Simulation summary

* PtPdTe4 (space group P21/c), (010) surface, 6.8 Å film: PBEsol E_vac − E_CBM 4.68 eV
* 4H-Ge (0001), 13.4 Å layer with hydrogen surface passivation: HSEsol E_vac − E_CBM 4.02 eV